When C2/m β-Ga2O3 as a free-standing (001) film of 6 cation layers (indexed on a 12.2 × 3.0 × 5.8 Å cell, 2×1 cell, with 1 × (3 O replaced by 2 N) on each face per 37 Å² cell) is calculated with one-shot HSE06 on r2SCAN+rVV10 orbitals and geometries (remark: this method missed its lab check; the k-mesh can miss a band edge), the ionisation energy (from the bulk band edge, mean of both faces) is 9.17 eV.

We ran B2GP-PLYP-D3(BJ)//ωB97X-D3(BJ) on the gas-phase ion-pair formation e⁻ + GaMe2(NEtMe) → GaMe2⁻ + NEtMe⁺ (rearranged) + e⁻ (remark: not checked against measurements) and found that its thermochemical threshold energy at 0 K is 7.70 eV.

We ran r2SCAN with HSE06 band edges on Ga-site Ti in CuAu-ordered Ga0.5Al0.5As (an ordered alloy) (remark: this method missed its lab check) and found that its highest stable charge is 1 e and its lowest stable charge is -1 e.

When Co_i diffusion in V2AlC [P63/mmc] is calculated with RPBE on r2SCAN geometries (remark: not checked against measurements), the migration barrier (within the (001) plane) is 0.39 eV, the upper bound on the migration barrier (in all three dimensions) is 4.90 eV and the solution energy at the highest saddle (against bulk Co) is 2.43 eV.

We ran r2SCAN on an O atom (bonded to 2 Ga and 2 Zn; to 2 Ga and 1 Zn without the defect; 3.16 Å from the defect) at an O vacancy (charge +2; the missing O was bonded to 2 In and 1 Zn; nearest metals In at 2.2 Å, In at 2.5 Å, Zn at 2.7 Å, Ga at 3.4 Å and Ga at 3.5 Å) in amorphous InGaZnO_x (In/Ga/Zn molar ratio 1/3/2) (remark: not checked against measurements; a learned potential made the glass; includes a lasting rearrangement of the glass; without the cell's charged background, about 0.2 eV higher per unit of positive charge; with the core hole its sign may differ) and found that its initial-state O 1s binding-energy shift (relative to its element's mean in the defect-free film) is -0.18 eV and its initial-state O 1s binding-energy shift (relative to the same atom without the defect) is 0.16 eV.

When dissociative electron capture by gaseous AlH3(OH2) to give AlH2(OH2) + H⁻ is calculated with B2GP-PLYP-D3(BJ)//ωB97X-D3(BJ) (remark: not checked against measurements), the thermochemical threshold energy at 0 K is 3.15 eV.

When the aqueous equilibrium [Ta(O2)2(OH)2(H2O)]⁻ + H2O2 ⇌ [Ta(O2)3(H2O)2]⁻ + H2O (ligand, in any protonation state: peroxide) is calculated with ωB97M-V/SMD//B3LYP-D4 with 12 explicit outer waters (remark: not checked against measurements, and ωB97M-V/SMD's mean absolute error on binding constants is 1.8 log units), the log10 of the equilibrium constant at 25 °C is 3.2 and the standard Gibbs energy of reaction at 25 °C is -18.2 kJ/mol.

We ran r2SCAN with semicore states on an O atom (bonded to 4 Zn at 1.96 to 2.18 Å) in amorphous oxide of In and Zn in the atomic ratio 1:3 (defect-free, quenched sample 4) (remark: such values missed their lab check; a learned potential made the glass) and found that its quadrupole coupling C_Q of ¹⁷O is 2.92 MHz.

We ran PBEsol on Ruddlesden-Popper Sr4Ti3O10 ((001) film clamped to the lattice of SrMoO3, space group Aea2, the ideal Ruddlesden-Popper cell's axes a ≤ b) (remark: not checked against measurements) and found that its lattice constant a is 3.951 Å, its lattice constant b is 3.951 Å, its lattice constant c is 27.676 Å, its volume per formula unit is 216.02 Å³ and its mean bond angle at the anions that join octahedra is 172.7 degrees.

We ran ωB97M-V//r2SCAN+rVV10 on HNMe2 adsorbed on bare monoclinic ZrO2(-111) (coverage 0.75 per nm², intact) and found that its adsorption energy (negative if bound) is -1.63 eV.

When a Pca2_1 HfO2 (011) slab in vacuum (8 cation layers) (polar axis c, with 1 × (O replaced by N on the positive face and H⁺ added on the negative face) per 37 Å² cell) is calculated with r2SCAN+rVV10 (remark: not checked against measurements), the polar displacement in the film's middle as a share of the bulk's (along the bulk's direction) is 103 %, the polar displacement of the cations relative to the anions in the film's middle (in-plane magnitude) is 0.209 Å and the polar displacement of the cations relative to the anions in the film's middle (toward the positive face) is 0.209 Å.

We ran scalar-relativistic ωB97M-V on an isolated neutral C–F atom pair (lowest electronic state found, relative to the separate atoms) (remark: not checked against measurements) and found that its interaction energy (0.05 Å apart) is 11172.6 eV, its interaction energy (0.07 Å apart) is 7154.7 eV, its interaction energy (0.1 Å apart) is 4289.1 eV, its interaction energy (0.125 Å apart) is 3019.3 eV, its interaction energy (0.15 Å apart) is 2215.7 eV and its interaction energy (0.2 Å apart) is 1303.4 eV.

We ran r2SCAN molecular dynamics on a recoiling O atom in SiO2 (α-quartz structure, bonded to 2 Si, 180-atom cell at 0 K, kicked about 3° off [0001], 68° from pointing at a bonded neighbour, on a line that passes 1.2 Å from the O atom 3.0 Å ahead, one trajectory after a recoil of 14.3 eV) and found that its potential energy over the perfect crystal's (at 2.59 fs) is 1.14 eV, its potential energy over the perfect crystal's (at 4.4 fs) is 2.42 eV, its potential energy over the perfect crystal's (at 6.31 fs) is 3.65 eV, its potential energy over the perfect crystal's (at 8.34 fs) is 4.93 eV, its potential energy over the perfect crystal's (at 12.95 fs) is 7.80 eV and its potential energy over the perfect crystal's (at 18.99 fs) is 10.04 eV.

We ran rev-vdW-DF2 on Rh2Si [Pnma] and found that its shortest Rh-Rh distance is 2.780 Å and its shortest Rh-Si distance is 2.404 Å.

When Sc substituting for Al at the metastable form of the coincidence interface of Al3Sc(111) with N-terminated wurtzite AlN(000-1) (one antisite atom per 1.16 nm², matched at 4:13 surface cells, rotated by 13.9°, AlN strained by 3.2% and 3.2%) is calculated with r2SCAN (remark: this method missed its lab check; an idealized interface, with no sites tried inside the AlN; the clean interface may be only metastable; the fracture surfaces are metastable; a lower, rearranged form isn't counted; the conductor would break within itself first), the Rice-Wang change in the work of separation per antisite atom (negative if embrittling) (antisite atom on the Al3Sc fracture surface) is 0.25 eV and the change in the work of separation per area (antisite atom on the Al3Sc fracture surface) is 0.03 J/m².

We ran HSE06 on oxygen vacancy near the a-HfO2/a-SiO2 interface (1.2 Å into the amorphous HfO2 from interface 1, total charge +1, reaction: H in the O vacancy → the vacancy + H on a nearby anion) (remark: one path at one site in one model; not checked against measurements) and found that its forward barrier is 2.98 eV.